First-principles data

bilayer of a-Al2O3 on top of a-SiO2, Si atom (bonded to 3 O at 1.64 Å and 1 Si at 2.50 Å; 1.3 Å from the defect's centre; 1.9 Å into the amorphous SiO2 from the interface) at an O vacancy (charge 0; 2.9 Å into the amorphous SiO2 from the interface) in a stack; HSE (remark: one small model of the interface); intrinsic-atomic-orbital (IAO) charge of Si (ground state) 1.38 e
interfacial Sc in the Cu(111)/Si3N4(0001) coincidence interface (beta polymorph of Si3N4), area per solute 0.50 nm², supercell with 9:1 surface cells, rotation angle 0°, in-plane strains in Si3N4 of -0.3% and -0.3%; GGA-PBEsol (remark: not checked against measurements; an idealized interface, with no sites tried inside the Si3N4); segregation energy from a substitutional site in bulk Cu (negative if bound) (most stable site) -1.38 eV
Ir(EtCp)(cod) adsorbed on Ir(211) precovered with 7.7 O per nm², 1.82 nm² cell, cod: 1,5-cyclooctadiene; rev-vdW-DF2; shortest bond from adsorbate C to surface Ir 2.25 Å; longest C-C bond length within the adsorbate 1.54 Å; longest Ir-C bond length within the adsorbate 2.40 Å
elemental silicon (Fd-3m), Bi substituting for Si at the 90° Shockley partial, Burgers vector 1/6⟨112⟩, line along ⟨110⟩, glide plane (111), core structure: glide set, with the single-period reconstruction, one defect per 15.4 Å of line; r²SCAN (remark: not checked against measurements); transition level above the bulk valence band (+1/0, at the core) 0.55 eV
clean alpha-Al2O3 (1-102), etch step CHF3(g) → CHF2 (on 1 Al and 1 O) + F (on 1 Al) (CHF3 breaking its C-F bond), simulation box with 1.22 nm² in-plane area; r2SCAN+rVV10; F-C distance at the transition state (a bond that the reaction breaks) 2.13 Å; lower bound on the transition state's imaginary frequency 246 cm-1
niobium disilicide (P6222), substrate-free layer, 0.79 nm thick, parallel to the (10-10) plane, 11 atomic planes thick, silicon outermost on each side, initially 0.66 Å from the silicon plane beneath, conduction along [0001] at 300 K; PBEsol on rescaled r2SCAN geometries (remark: not checked against measurements); ballistic conductance per width (Fermi level shifted by -0.2 eV) 4.66 G₀/nm; ballistic conductance per width (Fermi level shifted by -0.1 eV) 2.95 G₀/nm; ballistic conductance per width (Fermi level shifted by +0.1 eV) 3.64 G₀/nm; ballistic conductance per width (Fermi level shifted by +0.2 eV) 3.69 G₀/nm
nickel monoaluminide (Pm-3m), randomly distributed substitutional P on Al sites, 2.8 defects per 100 lattice sites, i.e. 6% of the Al sublattice, static lattice, directionally averaged; r2SCAN + Kubo-Greenwood on PBEsol geometries; residual resistivity 7.2 μΩ cm; residual resistivity per defect concentration 2.5 μΩ cm per % of sites
S site substituted by CH in free-standing 2D 1T-ZrS2; HSE (remark: such values missed their lab check); transition level above valence band (+1/-1) 0.97 eV; transition level below conduction band (+1/-1) 1.09 eV; transition level relative to the vacuum level (+1/-1) -6.14 eV